Simulation summary

MoHf<sub>3</sub>CN<sub>3</sub> in Pm-3m by MACE-MPA-0 (machine-learned potential) => shear modulus (Hill average) 142.7 GPa, Young's modulus (Hill average) 367.1 GPa, elastic constant C11 561.3 GPa, elastic constant C12 148.0 GPa, elastic constant C44 111.0 GPa, Poisson's ratio (Hill average) 0.286
LaFe2SbAs in Cmcm by PET-OMat-S (machine-learned potential) => shear modulus (Hill average) 48.72 GPa, Young's modulus (Hill average) 124.9 GPa, Poisson's ratio (Hill average) 0.282, longitudinal speed of sound in a polycrystal 4.522 km/s, transverse speed of sound in a polycrystal 2.493 km/s, elastic Debye temperature 310.2 K
SnSc<sub>2</sub>SiO<sub>7</sub> in Cm by MACE-MPA-0 (machine-learned potential) => shear modulus (Hill average) 45.60 GPa, Young's modulus (Hill average) 121.1 GPa, Poisson's ratio (Hill average) 0.328, longitudinal speed of sound in a polycrystal 6.709 km/s, transverse speed of sound in a polycrystal 3.394 km/s, elastic Debye temperature 478.1 K
BaTe<sub>3</sub> in C2/m by DFT (LDA) (remark: doubtful: the cell is unstable against strain in DFT) => shear modulus (Hill average) 11.55 GPa, Young's modulus (Hill average) 30.56 GPa, Poisson's ratio (Hill average) 0.323, longitudinal speed of sound in a polycrystal 2.649 km/s, transverse speed of sound in a polycrystal 1.353 km/s, elastic Debye temperature 139.0 K
La<sub>3</sub>O<sub>2</sub>S in P-3m1 by MACE-MPA-0 (machine-learned potential) => shear modulus (Hill average) 46.60 GPa, Young's modulus (Hill average) 121.1 GPa, elastic constant C11 150.2 GPa, elastic constant C12 68.10 GPa, elastic constant C13 78.57 GPa, elastic constant C33 154.5 GPa
HfZnF<sub>6</sub> in R-3 by PET-MAD-S 1.6 (machine-learned potential) => shear modulus (Hill average) 20.70 GPa, Young's modulus (Hill average) 42.11 GPa, elastic constant C11 37.35 GPa, elastic constant C12 -16.89 GPa, elastic constant C13 16.55 GPa, elastic constant C33 70.15 GPa
ScMg<sub>2</sub>Ge in P4/mmm by PET-OMat-S (machine-learned potential) => shear modulus (Hill average) 43.66 GPa, Young's modulus (Hill average) 105.0 GPa, elastic constant C11 111.5 GPa, elastic constant C12 43.89 GPa, elastic constant C13 29.39 GPa, elastic constant C33 102.9 GPa
Al<sub>2</sub>GaInSb<sub>4</sub> in Amm2 by PET-OMat-S (machine-learned potential) => shear modulus (Hill average) 24.25 GPa, Young's modulus (Hill average) 61.44 GPa, Poisson's ratio (Hill average) 0.267, Vickers hardness (empirical estimate) 3.662 GPa, longitudinal speed of sound in a polycrystal 4.007 km/s, transverse speed of sound in a polycrystal 2.260 km/s
Al<sub>3</sub>NiCoRu in P4mm by MACE-MPA-0 (machine-learned potential) => shear modulus (Hill average) 100.5 GPa, Young's modulus (Hill average) 253.7 GPa, elastic constant C11 284.1 GPa, elastic constant C12 132.0 GPa, elastic constant C13 117.4 GPa, elastic constant C33 302.2 GPa
ZnAu<sub>5</sub>Ba in I-4m2 by PET-OMat-S (machine-learned potential) => shear modulus (Hill average) 16.71 GPa, Young's modulus (Hill average) 47.07 GPa, elastic constant C11 101.5 GPa, elastic constant C12 90.33 GPa, elastic constant C13 59.85 GPa, elastic constant C33 147.4 GPa
AlYLaMg in F-43m by MACE-MPA-0 (machine-learned potential) => shear modulus (Hill average) 30.44 GPa, Young's modulus (Hill average) 75.80 GPa, elastic constant C11 71.36 GPa, elastic constant C12 38.64 GPa, elastic constant C44 46.08 GPa, Poisson's ratio (Hill average) 0.245
TiLiNaTeO<sub>6</sub> in R3 by DFT-PBEsol => shear modulus (Hill average) 34.30 GPa, Young's modulus (Hill average) 84.87 GPa, elastic constant C11 208.8 GPa, elastic constant C12 94.39 GPa, elastic constant C13 12.44 GPa, elastic constant C33 33.92 GPa
SnFeSi in I4/mmm by PET-OMat-S (machine-learned potential) => shear modulus (Hill average) 63.44 GPa, Young's modulus (Hill average) 158.2 GPa, highest zone-centre vibration of the computed cell 395.7 cm⁻¹, energy of mixing from FeSi2 and FeSn2 in the P4/mmm structure 65.67 meV/atom, Poisson's ratio (Hill average) 0.247, longitudinal speed of sound in a polycrystal 5.159 km/s
PtCa<sub>2</sub>O<sub>4</sub> in Cmmm by SevenNet-l3i5 (machine-learned potential) => shear modulus (Hill average) 48.84 GPa, Young's modulus (Hill average) 125.3 GPa, Poisson's ratio (Hill average) 0.282, longitudinal speed of sound in a polycrystal 5.450 km/s, transverse speed of sound in a polycrystal 3.001 km/s, elastic Debye temperature 405.2 K
Ag<sub>4</sub>KCsRb<sub>2</sub>Se<sub>4</sub> in C2/m by DFT-PBEsol => shear modulus (Hill average) 16.60 GPa, Young's modulus (Hill average) 42.41 GPa, Poisson's ratio (Hill average) 0.277, longitudinal speed of sound in a polycrystal 3.217 km/s, transverse speed of sound in a polycrystal 1.785 km/s, elastic Debye temperature 192.8 K
K<sub>2</sub>RbNaOI<sub>2</sub> in I4mm by DFT (LDA) => shear modulus (Hill average) 6.12 GPa, Young's modulus (Hill average) 16.66 GPa, elastic constant C11 41.47 GPa, elastic constant C12 8.87 GPa, elastic constant C13 10.07 GPa
Cd5Zn3Se4Te4 in R3m by MACE-MPA-0 (machine-learned potential) => shear modulus (Hill average) 14.71 GPa, Young's modulus (Hill average) 39.40 GPa, elastic constant C11 63.62 GPa, elastic constant C12 30.87 GPa, elastic constant C13 25.96 GPa, elastic constant C33 74.73 GPa
Cd<sub>7</sub>STe<sub>6</sub> in R-3m by DFT-PBEsol => shear modulus (Hill average) 23.19 GPa, Young's modulus (Hill average) 61.54 GPa, elastic constant C11 86.76 GPa, elastic constant C12 44.04 GPa, elastic constant C13 46.63 GPa, elastic constant C33 84.81 GPa
GaVHf in P4/nmm by PET-OMat-S (machine-learned potential) => shear modulus (Hill average) 45.09 GPa, Young's modulus (Hill average) 121.8 GPa, elastic constant C11 153.5 GPa, elastic constant C12 144.0 GPa, elastic constant C13 93.69 GPa, elastic constant C33 258.7 GPa
Cs3K2AuSb2 in R-3m by DFT-PBEsol => shear modulus (Hill average) 8.57 GPa, Young's modulus (Hill average) 21.90 GPa, elastic constant C11 31.49 GPa, elastic constant C12 11.33 GPa, elastic constant C13 5.24 GPa
RuSc<sub>6</sub>P<sub>2</sub> in P-62m by PET-OMat-S (machine-learned potential) => shear modulus (Hill average) 33.18 GPa, Young's modulus (Hill average) 88.33 GPa, elastic constant C11 124.1 GPa, elastic constant C12 83.11 GPa, elastic constant C13 66.29 GPa, elastic constant C33 111.0 GPa
Si<sub>5</sub>GeP<sub>8</sub> in R-3m by MACE-MPA-0 (machine-learned potential) => shear modulus (Hill average) 34.71 GPa, Young's modulus (Hill average) 94.07 GPa, highest zone-centre vibration of the computed cell 423.3 cm⁻¹, energy of mixing from Ge3P4 and Si3P4 in the Fd-3m structure 13.83 meV/atom, Poisson's ratio (Hill average) 0.355, longitudinal speed of sound in a polycrystal 7.057 km/s
TiBaN₂ in P4/nmm, #129 by DFT (LDA) => shear modulus (Hill average) 51.76 GPa, Young's modulus (Hill average) 136.4 GPa, elastic constant C11 210.4 GPa, elastic constant C12 153.1 GPa, elastic constant C13 70.64 GPa
Mo<sub>3</sub>TiNb<sub>4</sub> in P4/mmm by PET-MAD-S 1.6 (machine-learned potential) => shear modulus (Hill average) 50.54 GPa, Young's modulus (Hill average) 134.9 GPa, elastic constant C11 240.8 GPa, elastic constant C12 83.95 GPa, elastic constant C13 94.59 GPa, elastic constant C33 199.8 GPa